Computed values

* InGaZnO$_4$ quenched into the amorphous state at 270 K ps⁻¹, O atom (bonded to 3 In and 1 Zn; 3.07 Å from the defect) at an O vacancy (charge 0; the missing O was bonded to 2 In, 1 Ga and 1 Zn; nearest metals Ga at 1.6 Å, In at 1.9 Å, Zn at 2.0 Å, In at 2.3 Å and In at 3.6 Å): r2SCAN meta-GGA (remark: such values missed their lab check; a learned potential made the glass) ¹⁷O quadrupolar coupling constant C_Q 3.49 MHz, quadrupolar asymmetry parameter η$_Q$ 0.53
* rhodium aluminide (Pm$\bar{3}$m, no. 221), C at a vacancy trap on the Al sublattice, C adjacent to 1 Al and 4 Rh, including the cost of creating the vacancy, diamond as C source, elemental reservoir for the removed Al: RPBE on rescaled r2SCAN geometries (remark: not checked against measurements) dissolution energy neglecting zero-point vibrations 5.45 eV